Compound & Symmetry & Method & Elastic constant (C46) [GPa] \\
\hline
MnOF & C2/m & r2SCAN+U & 0.7 \\